PET-OMAD-S (machine-learned potential) predicts that a neutral B interstitial in RuO2 (P42/mnm) (24-atom cell, Ru-rich) has a formation energy E<sub>f</sub> of -1.42 eV.